| Crystal | Space group | Case | Method | Remark | Result |
|---|---|---|---|---|---|
| gallium(III) nitride | - | Be_Ga–Mg_Ga pair, net spin 1 μB at charge -1 and 0 μB at charge -2 | HSE06 + one-dimensional multiphonon theory | the pair isn't bound at some charges; other routes probably dominate; such values missed their lab check badly, and real capture can be far faster | σn (direct multiphonon, 300 K, q = -1) 1.3e-24 cm²; σn (direct multiphonon, 450 K, q = -1) 2.6e-23 cm²; electron trapping coefficient at 300 K via direct multiphonon emission, trap charge state -1 prior to capture 3.5e-17 cm³/s |
| a-InGaZnO (In:Ga:Zn = 1:4:1) | - | O atom (bonded to 1 In, 1 Ga and 1 Zn; 3.17 Å from the defect) at an O vacancy (charge +2; the missing O was bonded to 1 In, 2 Ga and 1 Zn; nearest metals In at 2.4 Å, Ga at 2.5 Å, Zn at 2.7 Å, Ga at 2.8 Å and Zn at 3.2 Å) | HSE06 on r2SCAN geometries | such values missed their lab check; a learned potential made the glass; includes a lasting rearrangement of the glass | ¹⁷O quadrupole coupling constant (C_Q) 5.49 MHz |
| diffusion of the pair of substitutional Mg and a vacancy on Si sites along the (131) twin boundary in C54 TiSi2 | - | with a the shortest axis and c the longest | RPBE | not checked against measurements | activation energy for migration along [10-1] 1.52 eV; Em (in-plane, ⊥ [10-1]) 2.32 eV; excess migration barrier over bulk for the easiest direction 0.51 eV; migration barrier in the easiest direction minus the bulk's, plus the segregation energy -1.11 eV |
| reactant-side complex (gas-phase protolysis, Sn(CH3O)2Cl2 + CH3OH → Sn(CH3O)3Cl + HCl) | - | singlet | ωB97X-D3(BJ) | - | d(H–Cl) for the bond formed by the reaction 3.48 angstrom; H-Cl MBO (bond formed on reaction) 0.00 |
| a-InGaZnO (In:Ga:Zn = 2:3:1) | - | O atom (bonded to 1 In, 1 Ga and 1 Zn; 2.71 Å from the defect) at interstitial H (charge -1; as H on metal; nearest metals In at 1.9 Å, In at 2.0 Å, Ga at 2.7 Å, In at 3.1 Å and Zn at 3.2 Å) | LAK on r2SCAN geometries | such values missed their lab check; a learned potential made the glass; usually not the lowest form at this charge; includes a lasting rearrangement of the glass | ¹⁷O quadrupole coupling constant (C_Q) 4.91 MHz |
| alpha-quartz silicon dioxide | - | C_O–V_O pair, net spin 2 μB at charge 0 and 1 μB at charge -1 | DD-r2SCAN | the spin is unsure | (0/-1) thermodynamic transition level above the valence band edge 6.28 eV; (0/-1) thermodynamic transition level below the conduction band edge 4.30 eV |
| non-crystalline Ga-Zn oxide of metal composition Ga:Zn = 1:5 | - | Ga atom (bonded to 3 O and 1 H; to 4 O without the defect; 1.74 Å from the defect) at an O vacancy holding one H (charge +1; as H on metal; the missing O was bonded to 2 Ga and 1 Zn; nearest metals Ga at 1.9 Å, Ga at 2.0 Å, Zn at 2.6 Å, Zn at 3.0 Å and Zn at 3.4 Å) | r²SCAN | such values missed their lab check; a learned potential made the glass | ⁷¹Ga quadrupole coupling C_Q (eQV_zz/h) 22.2 MHz; electric field gradient asymmetry parameter 0.36 |
| o-hafnium dioxide | Pca2_1, No. 29 | Ta_Hf–Y_Hf pair, charge -1, spin 1/2, about C1 symmetry, nucleus: O with 3 Hf at 2.13 to 2.25 Å and 1 Ta at 2.14 Å, 2.14 Å from the atom with the most spin | HSE | the electron may be partly the host's own; the sign means little, as η is near 1 | oxygen-17 quadrupole coupling constant (QCC) 1.02 MHz; asymmetry parameter η 0.96 |
| non-crystalline Ga-Zn oxide of metal composition Ga:Zn = 5:1 | - | O atom (bonded to 2 Ga and 2 Zn; to 3 Ga without the defect; 2.52 Å from the defect) at an O vacancy (charge +2; the missing O was bonded to 2 Ga and 1 Zn; nearest metals Zn at 2.2 Å, Ga at 2.4 Å, Ga at 2.9 Å, Zn at 3.3 Å and Ga at 3.3 Å) | r²SCAN | not checked against measurements; a learned potential made the glass; includes a lasting rearrangement of the glass; without the cell's charged background, about 0.2 eV higher per unit of positive charge; with the core hole its sign may differ | initial-state ΔBE(O 1s) vs. the O mean in the defect-free film -0.25 eV; defect-induced initial-state shift in the O 1s binding energy of the same atom 0.07 eV |
| F-43m ZnTe containing 5.6×10²⁰ cm⁻³ of N_Te defects (3.12% of Te sites) | - | periodic array of neutral dopants, at the undoped r2SCAN+rVV10 lattice, no spin-orbit coupling | TASK on r2SCAN geometries | not checked against measurements | rigid-band EV − EF of the undoped host at the same hole density 0.164 eV; rigid-band density of states at the Fermi level of the undoped host at the same hole concentration 5.1e+21 per eV per cm³ |
| aluminum-doped Hf0.25Zr0.75O2, antipolar orthorhombic phase (Pbca), 6.25% of cation sites doped, 1.56% of oxygen sites vacant as compensation | - | stress-free, one quasi-random Zr23Hf7Al2O63 cell | r2SCAN+rVV10 | not checked against measurements | E − E_Pca2_1 4.7 meV per formula unit |
| Y+P co-substituted HfO2 with the tetragonal P42/nmc structure (cation-site fractions: 3.12% Y, 3.12% P) | - | stress-free, one quasi-random Hf30YPO64 cell | r²SCAN | the same calculation in r2SCAN+rVV10 missed its lab check; the tetragonal cell is distorted, and is tetragonal only on average; the cell is held, and may deform if free | direction-averaged clamped-strain static permittivity 40.7; ε_min^S (static, smallest principal value) 22.0; middle eigenvalue of the static dielectric tensor at fixed strain 36.4; largest principal static dielectric constant at fixed strain 63.6 |